MoPt₃ intermetallic in No. 166
functional: DFT-HSE06
average DOS within approximately ±0.2 eV of the Fermi level: 0.584 states/eV per atom
avg. Fermi velocity v_F: 7.034 10⁵ m/s
Voigt–Reuss–Hill shear modulus: 77.61 GPa
Hill-averaged Young's modulus: 213.1 GPa
c11: 414.2 GPa
c12: 288.3 GPa